1. In4Al2As3Sb3 in P3m1, #156: PBE+D3 calculated band gap 0.00 eV
2. ordered In1.5Ga0.5O3 in R3, #146: SevenNet-l3i5 (machine-learned potential) volume 12.4 Å³/atom
3. Y2ScAlN4 in R-3m, +1% biaxial strain in the (10-10) plane: GGA-PBE lattice constant c 32.09 Å, density 5.073 g/cm³, mean distance to the nearest neighbour 2.260 Å, shortest distance from Al to its first shell of neighbours 2.161 Å, longest distance from Al to its first shell of neighbours 2.235 Å, strain normal to the (10-10) plane -0.706 %
4. intermetallic Sn2Al in I4/mmm, #139, -1.5% uniaxial strain parallel to [110]: GGA-PBE lattice constant a 3.423 Å, lattice constant c 12.59 Å, density 5.961 g/cm³, mean distance to the nearest neighbour 3.026 Å, shortest distance from Sn to its first shell of neighbours 3.026 Å, longest distance from Sn to its first shell of neighbours 3.114 Å
5. Ta2NbPO10 in Pm: PET-OMat-S (machine-learned potential) (remark: without LO-TO splitting) highest zone-center phonon 1239 cm-1
6. anatase titanium dioxide, -2.25% uniaxial strain parallel to [001]: GGA-PBE (remark: doubtful) static dielectric constant 67.5 [measured: unstrained TiO2 (anatase, I41/amd): static permittivity = 31 (298 K, at 1 MHz)]
7. ordered Ba0.5Sr0.5TiO3 in Fm-3m, #225, ε_biax = +1.5% in the (001) plane: MACE-MPA-0 (machine-learned potential) energy relative to the unstrained cell 5.554 meV/atom, mean in-plane stress, positive in tension 4.535 GPa
8. lanthanum scandium aluminum oxide LaScAl2O6 in Fm-3m, #225: SevenNet-l3i5 (machine-learned potential) formation energy -3.06 eV/atom
9. strontium hafnium tungsten sulfide SrHf2W2S6 in P4/mmm, #123: PET-OMAD-S (machine-learned potential) shear modulus (Hill average) 43.23 GPa, Young's modulus (Hill average) 113.6 GPa, elastic constant C11 272.5 GPa, elastic constant C12 36.39 GPa, elastic constant C13 51.44 GPa, elastic constant C33 134.7 GPa
10. 2H-WSe2 in P63/mmc, +3% shear strain between [1-100] and [0001]: r²SCAN (remark: doubtful) electron effective mass 0.45 m_e
11. magnesium orthostannate (Mg2SnO4) in Pbam, #55: GGA-PBE transverse speed of sound in a polycrystal 4.014 km/s, elastic Debye temperature 587.9 K [measured: Mg2SnO4 (spinel, Fd-3m): transverse speed of sound = 3.91 km/s (polycrystal)]
12. Mg3Se2S in Cmc21, #36: PBE+D3(BJ) hole mass (harmonic mean over directions) 0.527 m_e
13. ordered Al0.75In0.25 in I4/mmm, #139, ε_biax = -2% in the (001) plane: GGA-PBEsol (remark: doubtful: the k-mesh, or the interpolation on it, may be too coarse) volume 18.5 Å³/atom
14. pyrophanite (MnTiO3) in R-3, -3% biaxial strain in the (0001) plane: r²SCAN hole mass (harmonic mean over directions) 2.331 m_e, largest spin moment on one atom 4.394 μB, energy relative to the unstrained cell 23.71 meV/atom, mean in-plane stress, positive in tension -11.67 GPa [measured: unstrained MnTiO3 (R-3): ordered moment = 4.6 μB (for Mn, neutron diffraction)]
15. ordered GaP0.75As0.25 in Amm2, #38: GGA-PBEsol (remark: doubtful: it includes the strain energy of another functional's geometry) formation energy -0.37 eV/atom
16. MgMnSe2 in I41/amd: GGA-PBEsol (remark: doubtful) electron effective mass 0.42 m_e